Calculated properties

LiPdPaTe₃ (space group No. 11) | r2SCAN+rVV10 | closest Pd–Te contact distance: 2.67 Å | closest Li–Te contact distance: 2.86 Å | closest Pa–Te contact distance: 3.07 Å
C₆H₂₀N₃O₈P (space group No. 4) | r2SCAN+rVV10 | volume per atom: 8 Å3/atom